Calculated properties

Compound	Space group	Functional	Result
Co3Mn2Ge	P-3m1	DFT (r2SCAN)	density 8.66 g cm⁻³; energy above the lowest-energy combination of other phases 19 meV per atom; cohesive energy of the solid 4.31 eV per atom; DOS at the Fermi level 0.45 per eV per atom
CuLa2RbSe4	Cmcm	hybrid DFT (HSE06)	net magnetic moment μ 0.00 μ_B/atom
ordered Sc0.25Al0.75N	Cm	evGW0 from r²SCAN	smallest direct gap from eigenvalue self-consistent GW0 5.76 eV
CaMg2P2	P-3m1	DFT (r2SCAN)	formation energy -1.15 eV per atom
Y3AgN	Pm-3m	DFT (r2SCAN)	formation energy -0.85 eV per atom
Au31KS16	R-3m	B3LYP	computed band gap 3.02 eV
AuPd	R-3m	r²SCAN+rVV10	K0 183 GPa
AlCuP2S6	R3	DFT (r2SCAN)	formation energy -0.54 eV per atom